Calculations on a pair made of substitutional P on the C site and substitutional vanadium on the Si site in 4H-carborundum (4H polytype, charge 0, spin 1, on the quasi-cubic site of C and the quasi-cubic site of Si, about C3v symmetry, nucleus: Si with 4 C at 1.84 to 1.93 Å, 2.69 Å from the atom with the most spin, mean of 3 alike) with HSE06 (remark: the isotropic part lacks core polarization) yield a ²⁹Si A-tensor principal component of least magnitude of -14.2 MHz, a median-magnitude eigenvalue of A(²⁹Si) of -14.8 MHz and a largest-magnitude principal value of the ²⁹Si hyperfine tensor of -16.4 MHz.